Relaxed structures from a DFT study of a free-standing (101) film of 6 cation layers cut from tetragonal (P42/nmc) ZrO2; indexed on a 3.6 × 3.6 × 5.2 Å cell, with 2 H2O taken up on each face, doped with 2 Gd for Zr and 1 O vacancy per 45 Å² cell

They can include metastable forms, forms that only their symmetry keeps from distorting, and reference structures, such as a clean host or a free molecule. Many lattices were held, and may come from another functional. Learned potentials proposed many of the starting structures, and made any amorphous part.

A film (2 Gd, 8 H, 51 O and 22 Zr atoms), relaxed in r2SCAN+rVV10:
83
Lattice="7.1895 0 0 3.5947 6.3247 0 0 0 34.3" pbc="T T F"
H 1.805 2.427 6.993
H 5.401 2.426 6.997
O 1.799 1.546 7.375
O 5.395 1.545 7.378
H 3.597 0.202 7.617
H 7.187 0.203 7.618
O 3.598 6.32 8.562
O 7.192 6.32 8.561
O 5.395 3.734 8.977
O 8.989 3.734 8.976
Zr 1.8 1.444 9.379
Zr 5.394 1.443 9.382
Zr 3.597 4.489 9.664
Zr 7.192 4.49 9.665
O 3.596 2.236 10.086
O 7.192 2.235 10.088
O 5.395 5.918 10.449
O 8.987 5.917 10.451
O 3.597 4.41 11.662
O 7.191 4.41 11.664
O 1.8 1.715 12.002
O 5.393 1.715 12.002
Zr 5.394 5.759 12.513
Zr 8.988 5.759 12.517
Zr 3.596 2.526 12.59
Zr 7.191 2.524 12.591
O 3.595 0.251 13.14
O 7.192 0.254 13.126
O 5.394 3.887 13.451
O 8.989 3.885 13.45
O 3.599 2.405 14.632
O 7.19 2.403 14.637
O 5.387 6.017 14.942
O 8.994 6.023 14.938
Zr 3.594 0.527 15.541
Zr 7.192 0.529 15.542
Zr 5.391 3.716 15.509
Zr 8.988 3.709 15.508
O 3.591 4.549 16.134
O 7.194 4.572 16.085
O 1.81 1.84 16.418
O 5.385 1.835 16.416
O 3.583 0.379 17.617
O 7.207 0.381 17.586
O 5.414 3.976 17.888
O 8.964 3.958 17.903
Zr 1.801 1.67 18.495
Zr 5.387 1.67 18.474
Zr 3.59 4.813 18.497
Zr 7.19 4.826 18.48
O 3.607 2.562 19.012
O 7.177 2.483 19.155
O 9.039 6.113 19.349
O 5.342 6.098 19.383
O 7.215 4.691 20.501
O 3.549 4.64 20.614
O 1.873 1.938 20.832
O 5.316 1.874 20.87
Zr 7.184 2.758 21.431
Zr 5.389 5.923 21.431
Zr 9.009 5.954 21.414
Zr 3.603 2.783 21.498
O 7.213 0.562 21.859
O 3.585 0.403 22.171
O 5.512 4.028 22.263
O 8.805 4.052 22.318
O 3.52 2.751 23.544
O 7.242 2.53 23.671
O 9.251 6.056 23.839
O 5.163 6.102 23.958
Zr 8.918 3.915 24.349
Gd 3.609 0.63 24.448
Gd 5.382 3.875 24.482
Zr 7.189 0.765 24.666
O 7.334 4.778 25.238
O 5.299 1.824 25.622
O 1.83 2.003 25.554
O 3.384 4.386 25.623
H 3.333 5.08 26.317
H 5.578 1.604 26.521
H 1.912 2.233 26.483
O 7.123 0.388 26.748
H 0.71 0.449 27.307

A film (2 Gd, 8 H, 51 O and 22 Zr atoms), relaxed in r2SCAN+rVV10:
83
Lattice="7.1895 0 0 3.5947 6.3247 0 0 0 34.4" pbc="T T F"
H 1.819 2.396 7.01
H 5.415 2.396 7.008
O 1.821 1.514 7.391
O 5.417 1.515 7.389
H 3.613 0.169 7.63
H 7.21 0.17 7.631
O 3.616 6.288 8.576
O 7.211 6.288 8.575
O 5.416 3.703 8.991
O 9.01 3.703 8.992
Zr 1.822 1.412 9.395
Zr 5.417 1.413 9.393
Zr 3.619 4.457 9.679
Zr 7.213 4.458 9.68
O 3.618 2.204 10.1
O 7.213 2.204 10.103
O 5.414 5.887 10.467
O 9.006 5.887 10.465
O 3.615 4.379 11.678
O 7.211 4.379 11.679
O 1.821 1.686 12.02
O 5.413 1.686 12.019
Zr 5.415 5.731 12.532
Zr 9.009 5.729 12.529
Zr 3.617 2.497 12.609
Zr 7.211 2.494 12.61
O 7.21 0.225 13.142
O 3.618 0.22 13.158
O 5.412 3.856 13.468
O 9.007 3.859 13.47
O 3.612 2.376 14.651
O 7.211 2.374 14.656
O 5.408 5.995 14.957
O 9.016 5.988 14.962
Zr 5.412 3.681 15.526
Zr 9.009 3.688 15.529
Zr 3.621 0.498 15.561
Zr 7.211 0.501 15.562
O 7.206 4.545 16.102
O 3.621 4.52 16.157
O 1.825 1.806 16.436
O 5.398 1.813 16.437
O 3.629 0.351 17.638
O 7.188 0.355 17.605
O 5.437 3.927 17.926
O 8.983 3.949 17.907
Zr 1.82 1.642 18.493
Zr 5.408 1.643 18.513
Zr 3.62 4.786 18.519
Zr 7.208 4.799 18.503
O 3.599 2.535 19.029
O 7.224 2.454 19.183
O 5.352 6.086 19.365
O 9.06 6.067 19.403
O 7.172 4.672 20.52
O 3.672 4.604 20.642
O 5.329 1.915 20.845
O 1.9 1.84 20.891
Zr 5.395 5.927 21.435
Zr 9.005 5.9 21.448
Zr 3.603 2.75 21.513
Zr 7.213 2.715 21.453
O 7.181 0.538 21.832
O 3.63 0.391 22.195
O 5.625 4.013 22.349
O 8.865 3.997 22.272
O 3.679 2.76 23.567
O 7.165 2.461 23.724
O 5.146 6.041 23.825
O 9.244 6.076 23.97
Zr 5.493 3.873 24.361
Gd 3.614 0.625 24.474
Gd 8.981 3.839 24.471
Zr 7.225 0.674 24.754
O 7.057 4.761 25.25
O 5.22 2.08 25.591
O 3.79 4.652 25.597
O 1.933 1.808 25.659
H 5.683 1.887 26.427
H 3.931 4.428 26.521
H 1.626 1.639 26.561
O 7.077 0.801 26.855
H 6.789 0.062 27.392

A film (2 Gd, 8 H, 51 O and 22 Zr atoms), relaxed in r2SCAN+rVV10:
83
Lattice="7.1895 0 0 3.5947 6.3247 0 0 0 34" pbc="T T F"
H 1.796 2.399 6.989
H 5.389 2.427 6.98
O 5.388 1.54 7.347
O 1.795 1.522 7.378
H 3.564 0.191 7.602
H 7.204 0.19 7.602
O 7.197 6.305 8.545
O 10.768 6.305 8.545
O 5.388 3.722 8.951
O 8.982 3.716 8.969
Zr 5.387 1.424 9.349
Zr 1.793 1.43 9.386
Zr 3.592 4.475 9.646
Zr 7.184 4.475 9.645
O 3.598 2.222 10.072
O 7.178 2.221 10.072
O 5.386 5.897 10.433
O 8.982 5.903 10.434
O 3.593 4.396 11.646
O 7.183 4.396 11.646
O 1.793 1.701 11.968
O 5.389 1.694 11.997
Zr 5.387 5.731 12.501
Zr 8.983 5.741 12.498
Zr 3.59 2.511 12.574
Zr 7.186 2.511 12.566
O 3.586 0.238 13.112
O 7.189 0.235 13.125
O 5.385 3.864 13.436
O 8.986 3.865 13.427
O 3.584 2.39 14.621
O 7.197 2.395 14.608
O 5.39 5.986 14.914
O 8.978 5.99 14.908
Zr 3.589 0.506 15.498
Zr 7.185 0.512 15.502
Zr 5.388 3.694 15.507
Zr 8.974 3.68 15.494
O 7.186 4.533 16.125
O 3.582 4.551 16.091
O 1.776 1.793 16.379
O 5.416 1.804 16.366
O 3.616 0.371 17.542
O 7.191 0.367 17.592
O 5.372 3.932 17.867
O 8.985 3.891 17.863
Zr 5.374 1.559 18.431
Zr 3.572 4.79 18.441
Zr 1.77 1.619 18.45
Zr 7.186 4.807 18.494
O 3.584 2.479 19.081
O 7.157 2.516 19.082
O 8.935 6.001 19.263
O 5.496 6.073 19.291
O 3.614 4.655 20.521
O 5.37 1.76 20.699
O 7.239 4.592 20.738
O 1.757 1.931 20.8
Zr 3.606 2.714 21.271
Zr 7.06 2.631 21.36
Gd 9.018 5.82 21.548
Gd 5.401 5.905 21.52
O 7.161 0.687 22.272
O 5.273 3.688 22.375
O 3.621 0.748 22.515
O 2.462 3.75 22.691
O 7.342 2.856 23.594
O 5.223 5.899 23.987
O 9.188 5.881 24.129
Zr 7.215 0.911 24.358
Zr 5.537 3.868 24.375
Zr 9.001 3.828 24.544
Zr 3.619 0.489 24.587
O 5.165 1.937 24.736
O 2.069 1.837 25.112
O 7.198 4.756 25.258
O 3.721 4.113 25.575
H 3.67 5.007 26.004
O 6.975 0.34 26.397
H 5.249 0.53 26.828
O 4.263 0.664 26.864
H 0.456 0.635 27.02
H 4.17 1.617 26.996

A film (2 Gd, 8 H, 51 O and 22 Zr atoms), relaxed in r2SCAN+rVV10:
83
Lattice="7.1895 0 0 3.5947 6.3247 0 0 0 34.2" pbc="T T F"
H 1.774 2.412 7.022
H 5.367 2.423 7.021
O 1.774 1.532 7.404
O 5.367 1.539 7.395
H 3.559 0.195 7.639
H 7.168 0.194 7.638
O 7.168 6.309 8.583
O 10.754 6.309 8.582
O 5.367 3.725 8.994
O 8.961 3.723 9
Zr 1.772 1.432 9.41
Zr 5.366 1.43 9.399
Zr 3.57 4.479 9.684
Zr 7.164 4.479 9.684
O 3.571 2.226 10.109
O 7.162 2.226 10.109
O 5.364 5.905 10.471
O 8.961 5.906 10.473
O 3.571 4.401 11.684
O 7.161 4.401 11.684
O 1.772 1.704 12.017
O 5.368 1.702 12.028
Zr 5.365 5.739 12.539
Zr 8.961 5.745 12.539
Zr 3.57 2.516 12.614
Zr 7.166 2.517 12.606
O 3.567 0.244 13.151
O 7.165 0.24 13.166
O 5.363 3.87 13.476
O 8.964 3.872 13.469
O 7.175 2.4 14.647
O 3.563 2.396 14.663
O 5.37 5.993 14.955
O 8.955 5.995 14.952
Zr 3.567 0.512 15.54
Zr 7.163 0.518 15.546
Zr 5.366 3.699 15.547
Zr 8.952 3.686 15.537
O 3.561 4.558 16.13
O 7.163 4.537 16.171
O 1.751 1.799 16.421
O 5.397 1.811 16.409
O 3.593 0.38 17.582
O 7.168 0.372 17.639
O 5.345 3.936 17.91
O 8.966 3.899 17.904
Zr 1.746 1.623 18.495
Zr 5.352 1.567 18.474
Zr 3.549 4.796 18.486
Zr 7.162 4.814 18.535
O 3.56 2.484 19.128
O 7.137 2.528 19.121
O 8.905 6.009 19.308
O 5.479 6.076 19.334
O 3.592 4.664 20.565
O 5.353 1.773 20.742
O 1.731 1.928 20.838
O 7.21 4.598 20.79
Zr 3.58 2.72 21.314
Zr 7.043 2.639 21.408
Gd 8.992 5.831 21.591
Gd 5.379 5.908 21.568
O 7.141 0.691 22.318
O 5.228 3.689 22.435
O 3.601 0.768 22.565
O 2.401 3.755 22.711
O 7.298 2.862 23.64
O 5.21 5.903 24.035
O 9.156 5.889 24.166
Zr 7.2 0.915 24.396
Zr 5.501 3.87 24.435
Zr 3.609 0.52 24.645
Zr 8.967 3.835 24.574
O 5.138 1.937 24.829
O 2.036 1.848 25.134
O 7.163 4.744 25.336
O 3.674 4.145 25.589
H 3.643 5.032 26.03
O 7.001 0.365 26.446
H 5.333 0.541 26.843
O 4.34 0.46 26.885
H 0.49 0.694 27.043
H 7.766 5.881 27.179

A film (2 Gd, 8 H, 51 O and 22 Zr atoms), relaxed in r2SCAN+rVV10:
83
Lattice="7.1895 0 0 3.5947 6.3247 0 0 0 34.2" pbc="T T F"
H 1.849 2.424 6.996
H 5.443 2.415 7.001
O 1.84 1.54 7.369
O 5.435 1.534 7.383
H 3.643 0.198 7.615
H 7.221 0.196 7.615
O 3.644 6.312 8.559
O 7.228 6.312 8.559
O 5.439 3.724 8.975
O 9.033 3.726 8.967
Zr 1.843 1.431 9.372
Zr 5.437 1.434 9.388
Zr 3.641 4.48 9.659
Zr 7.237 4.48 9.658
O 3.637 2.228 10.084
O 7.238 2.228 10.086
O 5.433 5.907 10.447
O 9.03 5.904 10.445
O 3.637 4.402 11.659
O 7.236 4.402 11.658
O 1.843 1.701 12.002
O 5.438 1.704 11.988
Zr 5.437 5.745 12.512
Zr 9.033 5.739 12.512
Zr 3.64 2.516 12.587
Zr 7.234 2.517 12.577
O 3.643 0.244 13.124
O 7.233 0.242 13.137
O 5.434 3.871 13.441
O 9.033 3.87 13.447
O 3.644 2.397 14.633
O 7.226 2.401 14.62
O 5.442 5.997 14.921
O 9.031 5.992 14.925
Zr 3.642 0.511 15.512
Zr 7.236 0.519 15.512
Zr 5.448 3.688 15.507
Zr 9.032 3.7 15.517
O 7.236 4.541 16.133
O 3.65 4.556 16.105
O 1.817 1.81 16.379
O 5.454 1.801 16.388
O 3.622 0.377 17.556
O 7.228 0.376 17.602
O 5.44 3.9 17.877
O 9.05 3.939 17.879
Zr 1.858 1.573 18.442
Zr 3.662 4.799 18.447
Zr 5.464 1.623 18.46
Zr 7.239 4.814 18.514
O 3.649 2.489 19.09
O 7.266 2.521 19.096
O 5.485 6.016 19.274
O 8.932 6.077 19.304
O 3.622 4.663 20.53
O 1.867 1.782 20.717
O 7.189 4.6 20.746
O 5.474 1.931 20.797
Zr 3.636 2.731 21.274
Zr 7.354 2.636 21.379
Gd 9.033 5.92 21.532
Gd 5.406 5.844 21.553
O 7.259 0.707 22.283
O 9.165 3.709 22.395
O 3.626 0.736 22.53
O 4.837 3.762 22.66
O 7.11 2.853 23.632
O 5.211 5.88 24.147
O 9.25 5.892 24.051
Zr 7.217 0.907 24.423
Zr 8.889 3.873 24.385
Zr 5.45 3.845 24.525
Zr 3.61 0.515 24.605
O 2.117 1.945 24.751
O 5.12 1.866 25.092
O 7.236 4.767 25.286
O 3.541 4.06 25.595
H 3.519 3.238 26.107
O 7.524 0.87 26.478
O 2.884 0.549 26.843
H 1.876 0.692 26.814
H 6.832 0.668 27.111
H 6.615 5.992 27.204

A film (2 Gd, 8 H, 51 O and 22 Zr atoms), relaxed in r2SCAN+rVV10:
83
Lattice="7.1895 0 0 3.5947 6.3247 0 0 0 34.1" pbc="T T F"
H 1.817 2.446 6.996
H 5.404 2.448 6.997
O 1.809 1.563 7.373
O 5.411 1.564 7.371
H 3.606 0.236 7.609
H 7.202 0.228 7.607
O 0.014 0.016 8.551
O 3.61 0.019 8.552
O 5.403 3.751 8.963
O 8.998 3.75 8.964
Zr 1.808 1.456 9.378
Zr 5.405 1.455 9.376
Zr 7.2 4.51 9.641
Zr 3.605 4.511 9.653
O 3.607 2.258 10.073
O 7.201 2.253 10.092
O 5.4 5.929 10.435
O 9.007 5.929 10.436
O 7.203 4.437 11.634
O 3.608 4.431 11.659
O 1.819 1.711 11.974
O 5.397 1.71 11.975
Zr 3.608 2.534 12.55
Zr 5.41 5.761 12.51
Zr 8.999 5.762 12.51
Zr 7.202 2.54 12.555
O 7.204 0.284 13.104
O 3.609 0.247 13.176
O 5.447 3.873 13.404
O 8.958 3.873 13.404
O 3.608 2.439 14.565
O 7.203 2.416 14.641
O 5.371 5.976 14.903
O 9.036 5.976 14.903
Zr 3.609 0.526 15.527
Zr 7.204 0.525 15.489
Zr 5.419 3.669 15.469
Zr 8.988 3.67 15.469
O 7.203 4.611 16.055
O 3.608 4.525 16.155
O 1.923 1.778 16.31
O 5.293 1.779 16.311
O 7.203 0.413 17.565
O 3.608 0.304 17.815
O 5.462 3.923 17.78
O 8.944 3.923 17.78
Zr 3.608 4.778 18.312
Gd 1.813 1.613 18.538
Gd 5.404 1.613 18.539
Zr 7.203 4.69 18.505
O 7.203 2.673 19.322
O 3.608 2.94 19.534
O 5.084 5.768 19.574
O 9.321 5.769 19.573
O 7.203 4.756 20.731
O 1.733 1.709 21.056
O 5.482 1.709 21.057
Zr 7.202 2.811 21.42
Zr 5.464 5.936 21.532
Zr 8.941 5.936 21.531
Zr 3.607 2.517 21.633
O 3.608 0.502 22.142
O 3.608 6.298 22.238
O 5.228 3.96 22.278
O 9.177 3.96 22.279
O 7.202 2.449 23.488
O 3.608 2.477 23.727
O 5.482 6.11 23.988
O 8.923 6.11 23.988
Zr 5.377 3.862 24.348
Zr 9.03 3.861 24.349
Zr 7.201 0.562 24.487
Zr 3.607 0.616 24.841
O 3.608 4.683 25.021
O 7.203 4.539 25.071
O 1.866 2.071 25.499
O 5.351 2.07 25.498
H 1.503 1.831 26.368
H 5.714 1.831 26.367
O 7.204 0.596 26.535
O 3.609 0.366 26.802
H 3.605 6.103 27.035
H 7.202 5.778 27.104

A film (2 Gd, 8 H, 51 O and 22 Zr atoms), relaxed in r2SCAN+rVV10:
83
Lattice="7.1895 0 0 3.5947 6.3247 0 0 0 34.2" pbc="T T F"
H 4.799 2.005 6.986
H 1.764 2.581 6.992
O 1.804 1.651 7.232
H 7.082 0.174 7.609
O 5.157 1.337 7.574
H 3.806 0.176 7.794
O 0.078 0.041 8.548
O 6.811 6.086 8.462
O 9.105 3.739 8.879
O 5.45 3.685 9.128
Zr 1.867 1.385 9.217
Zr 5.524 1.543 9.564
Zr 7.349 4.455 9.629
Zr 3.672 4.515 9.685
O 3.591 2.123 10.124
O 7.372 2.273 10.125
O 8.941 5.907 10.312
O 5.164 6.002 10.579
O 7.207 4.483 11.636
O 3.396 4.325 11.651
O 5.486 1.706 11.885
O 1.826 1.71 12.335
Zr 9.013 5.735 12.384
Zr 3.708 2.498 12.645
Zr 5.422 5.846 12.626
Zr 7.235 2.632 12.682
O 7.063 0.187 13.31
O 3.765 0.268 13.275
O 5.368 3.845 13.302
O 8.831 4.085 13.576
O 3.487 2.441 14.704
O 7.249 2.426 14.726
O 5.408 6.045 14.856
Gd 5.371 3.729 15.532
Zr 8.963 3.6 15.595
Zr 7.297 0.536 15.704
Zr 3.476 0.55 15.732
O 3.333 4.844 15.842
O 7.4 4.832 15.941
O 5.382 1.341 16.195
O 1.789 1.692 16.532
O 3.473 0.281 17.803
O 7.295 0.254 17.782
O 5.374 3.922 17.888
O 8.998 3.936 17.864
Gd 5.387 1.536 18.562
Zr 1.793 1.52 18.707
Zr 7.217 4.684 18.738
Zr 3.566 4.689 18.771
O 7.289 2.534 19.243
O 3.483 2.528 19.28
O 8.98 5.837 19.584
O 5.375 5.977 19.605
O 3.65 4.536 20.813
O 7.114 4.529 20.788
O 1.78 1.776 21.104
O 5.394 1.8 21.054
Zr 8.98 5.87 21.633
Zr 3.594 2.62 21.696
Zr 7.174 2.637 21.698
Zr 5.383 5.856 21.657
O 3.603 0.362 22.212
O 7.165 0.352 22.257
O 8.972 3.975 22.529
O 5.39 3.95 22.576
O 3.564 2.464 23.763
O 7.201 2.472 23.768
O 5.394 6.144 24.117
O 8.968 6.136 24.138
Zr 8.978 3.886 24.541
Zr 5.387 3.889 24.567
Zr 7.182 0.609 24.804
Zr 3.585 0.618 24.855
O 3.588 4.651 25.227
O 7.181 4.64 25.252
O 5.364 2.054 25.65
O 1.808 2.06 25.657
H 5.42 1.834 26.59
H 1.755 1.855 26.601
O 7.179 0.524 26.814
O 3.585 0.492 26.856
H 7.192 5.926 27.213
H 3.572 5.977 27.214
